Computed values

formula & symmetry & method & remark & E$_{form}$ [eV per atom] \\
\hline
Cr$_{3}$MnAs$_{4}$ & P2/m, #10 & GGA-PBEsol & - & -0.17 \\
Ta3WC2N2 & Cm & GGA-PBE & - & -0.66 \\
Ta2Se3Te & P3m1 & MACE-MPA-0 (machine-learned potential) & doubtful: it includes the strain energy of another functional's geometry & -0.67 \\
Ca$_{2}$PbTiO$_{6}$ & I4/m, #87 & WC & doubtful: it includes the strain energy of another functional's geometry & -2.44 \\
Sn$_{2}$C$_{5}$Si & P3m1, #156 & rSCAN & doubtful: it includes the strain energy of another functional's geometry & 1.11 \\
LaZn3Si2 & P6/mmm & PET-MAD-S 1.6 (machine-learned potential) & - & -0.21 \\
Sn$_{2}$GeGa$_{5}$ & P3m1, #156 & TPSS & doubtful: it includes the strain energy of another functional's geometry & 0.11 \\
CoAlCu$_{2}$ & P4mm, #99 & GGA-PBEsol & - & -0.16 \\
RbAlF$_{4}$ & Pmmn, #59 & PW91 & doubtful: it includes the strain energy of another functional's geometry & -3.39 \\
LaLuO$_{3}$ & P3m1, #156 & revTPSS & - & -3.49 \\
VSiC$_{2}$ & P3m1, #156 & SevenNet-0 (machine-learned potential) & - & 0.00 \\
Pb$_{3}$CdSn$_{2}$Se$_{6}$ & Cmmm, #65 & r²SCAN & - & -0.57 \\